Calculated properties

crystal, system, theory, remark, result
O vacancy in a stack of orthorhombic Hf0.5Zr0.5O2 between W(001) electrodes with 6.0 more O per nm², "interface 1, 2.1 Å from the electrode's outermost plane, site bonded to 1 W and 2 Zr, 7.5×10¹³ /cm²", DFT-HSE06, one site in one model; not checked against measurements, formation energy at the electrode's Fermi level (against O2 molecules) 4.41 eV; scavenging energy to move this site's O into the electrode (negative if favourable) (between the electrode's inner atoms) 4.69 eV; energy to move this site's O to the nearer interface (negative if favourable) 0.53 eV
an O vacancy in a stack of monoclinic HfO2(010) between TiN(001) electrodes, "2.0 Å from the electrode's outer plane at interface 1, at a site bonded to 3 Hf + 1 Ti, 9.4×10¹³ per cm²", DFT-HSE06, one site in one model; not checked against measurements, "formation energy at the electrode's Fermi level (against O2 molecules) 5.55 eV; scavenging energy to move this site's O into the electrode (negative if favourable) (on an inner site of the electrode's N, which is pushed towards the interface or into it) 5.92 eV; scavenging energy to move this site's O into the electrode (negative if favourable) (in a vacancy of N that the electrode already has) 1.54 eV; energy to move this site's O to the nearer interface (negative if favourable) -0.30 eV"
interstitial F in a stack of amorphous SiO2 between Mo(110) electrodes with 1.8 more O per nm², "2.8 Å inside the electrode from interface 1, 8.9×10¹³ per cm²", DFT-PBEsol, one site in one model; includes a wider rearrangement of the stack; not checked against measurements, formation energy at the electrode's Fermi level (against F2 molecules) 1.16 eV
interstitial F in a stack of orthorhombic Hf0.5Zr0.5O2 between TiN(111) electrodes with 5.6 more O per nm², "7.9 Å from the electrode's outer plane at interface 1, in the orthorhombic Hf0.5Zr0.5O2, 6.3×10¹³ per cm²", LAK, one site in one model; only one void was searched; not checked against measurements, formation energy at the electrode's Fermi level (against F2 molecules) -4.34 eV
a Ti vacancy in a stack of amorphous HfO2 between Ti3AlC(001) electrodes, "in the electrode's outer plane at interface 1, at a site bonded to 4 Al + 1 C + 1 O, 7.2×10¹³ per cm²", DFT-r2SCAN, one site in one model; includes a wider rearrangement of the stack; far spins add noise; not checked against measurements, formation energy at the electrode's Fermi level (against hcp Ti) 2.75 eV
oxygen vacancy in Pt(111)/a-SiO2/Pt(111) stack, "interface 1, 1.5 Å from the electrode's outermost plane, site bonded to 2 Pt and 1 Si, 9.9×10¹³ /cm²", DFT-HSE06, one site in one model; includes a wider rearrangement of the stack; run without spin; not checked against measurements, formation energy at the electrode's Fermi level (against O2 molecules) 1.59 eV; scavenging energy to move this site's O into the electrode (negative if favourable) (between the electrode's inner atoms) 2.27 eV; energy to move this site's O to the nearer interface (negative if favourable) 0.18 eV
V_O in TiN(001)/a-SiO2/TiN(001) with 1.7 additional O/nm², "in a-SiO2, 3.8 Å from the outermost atomic plane of the electrode at interface 2, coordinated by 2 Si, 8.6×10¹³ cm⁻²", DFT-r2SCAN, one site in one model; not checked against measurements, "formation energy at the electrode's Fermi level (against O2 molecules) 5.01 eV; scavenging energy to move this site's O into the electrode (negative if favourable) (on an inner site of the electrode's N, which is pushed towards the interface or into it) 3.13 eV; scavenging energy to move this site's O into the electrode (negative if favourable) (in a vacancy of N that the electrode already has) 0.32 eV; energy to move this site's O to the nearer interface (negative if favourable) 0.72 eV"
La_Al in the TiN(001)/a-Al2O3/TiN(001) stack with 5.2 excess O per nm², "3.6 Å from the electrode's outer plane at interface 1, in the amorphous Al2O3, at a site bonded to 1 N + 5 O, 8.6×10¹³ per cm²", DFT-HSE06, one site in one model; the defect moves or rebonds away from this site; includes a wider rearrangement of the stack; a hybrid's energy for a metal is a doubtful reference; not checked against measurements, formation energy at the electrode's Fermi level (against double hcp La and fcc Al) -2.20 eV
O interstitial in an Mo(110)/amorphous Al2O3/Mo(110) stack, "N = 8.9×10¹³ cm⁻², inside the electrode at 3.3 Å from interface 1", DFT-HSE06, one site in one model; not checked against measurements, formation energy at the electrode's Fermi level (against O2 molecules) -0.41 eV
H interstitial in a stack of monoclinic HfO2(010) between two Pt(111) electrodes, "N = 9.4×10¹³ cm⁻², inside the electrode at 3.8 Å from interface 1", LAK, one site in one model; only metastable here; run without spin; not checked against measurements, formation energy at the electrode's Fermi level (against H2 molecules) 0.51 eV
W vacancy in a stack of amorphous Al2O3 between W(110) electrodes with 6.2 more O per nm², "outermost electrode layer at interface 1, site coordinated by 2 O + 6 W, 8.8×10¹³ cm⁻²", LAK, one site in one model; includes a wider rearrangement of the stack; not checked against measurements, formation energy at the electrode's Fermi level (against bcc W) 0.79 eV
interstitial O in an amorphous HfO2 stack with W(110) electrodes on both sides and 6.2 extra O per nm², "N = 8.8×10¹³ cm⁻², inside the electrode at 3.4 Å from interface 1", LAK, one site in one model; includes a wider rearrangement of the stack; not checked against measurements, formation energy at the electrode's Fermi level (against O2 molecules) 0.49 eV
an O vacancy in a stack of amorphous SiO2 between TaN(001) electrodes with 4.0 more O per nm², "9.9 Å from the electrode's outer plane at interface 2, in the amorphous SiO2, at a site bonded to 2 Si, 8.0×10¹³ per cm²", LAK, one site in one model; not checked against measurements, formation energy at the electrode's Fermi level (against O2 molecules) 5.74 eV; energy to move this site's O to the nearer interface (negative if favourable) 1.90 eV
oxygen vacancy in Ru(0001)/a-HfO2/Ru(0001) stack, "in a-HfO2, 7.3 Å from the outermost atomic plane of the electrode at interface 2, coordinated by 4 Hf, 10.5×10¹³ cm⁻²", LAK, one site in one model; includes another atom's leaving its site; includes a wider rearrangement of the stack; a lone defect's would differ; far spins add noise; not checked against measurements, formation energy at the electrode's Fermi level (against O2 molecules) 5.07 eV; scavenging energy to move this site's O into the electrode (negative if favourable) (between the electrode's inner atoms) 6.17 eV; energy to move this site's O to the nearer interface (negative if favourable) 1.91 eV
C_O in the TiN(001)/m-ZrO2(010)/TiN(001) stack with 5.5 excess O per nm², "in m-ZrO2, 10.0 Å from the outermost atomic plane of the electrode at interface 1, coordinated by 3 Zr, 9.2×10¹³ cm⁻²", DFT-r2SCAN, one site in one model; a lone defect's would differ; not checked against measurements, formation energy at the electrode's Fermi level (against graphite and O2 molecules) 8.99 eV
oxygen vacancy in Ru(0001)/a-Al2O3/Ru(0001) stack, "in a-Al2O3, 9.4 Å from the outermost atomic plane of the electrode at interface 1, coordinated by 4 Al, 10.5×10¹³ cm⁻²", LAK, one site in one model; includes a wider rearrangement of the stack; a lone defect's would differ; far spins add noise; not checked against measurements, formation energy at the electrode's Fermi level (against O2 molecules) 3.91 eV; scavenging energy to move this site's O into the electrode (negative if favourable) (between the electrode's inner atoms) 4.93 eV; energy to move this site's O to the nearer interface (negative if favourable) 0.92 eV
interstitial O in an amorphous SiO2 stack with Ru(0001) electrodes on both sides and 1.1 extra O per nm², "N = 10.5×10¹³ cm⁻², 1.2 Å from the electrode's outermost plane at interface 1", DFT-r2SCAN, one site in one model; only metastable here; only one void was searched; not checked against measurements, formation energy at the electrode's Fermi level (against O2 molecules) -3.02 eV
H interstitial in an electrode/dielectric/electrode stack of amorphous Ta2O5 between TiN(001), "N = 8.6×10¹³ cm⁻², 1.1 Å from the electrode's outermost plane at interface 1", DFT-HSE06, one site in one model; not checked against measurements, formation energy at the electrode's Fermi level (against H2 molecules) 0.45 eV
interstitial N in a stack of monoclinic HfO2(010) between Mo(110) electrodes with 5.6 more O per nm², "N = 9.4×10¹³ cm⁻², 1.2 Å from the electrode's outermost plane at interface 1", DFT-HSE06, one site in one model; includes another atom's leaving its site; not checked against measurements, formation energy at the electrode's Fermi level (against N2 molecules) -1.84 eV
H interstitial in an electrode/dielectric/electrode stack of amorphous HfO2 between TaN(001), "distance 7.7 Å to the electrode's outermost atomic plane, interface 1, in the a-HfO2 layer, 8.0×10¹³ cm⁻²", DFT-r2SCAN, one site in one model; only one void was searched; not checked against measurements, formation energy at the electrode's Fermi level (against H2 molecules) 0.29 eV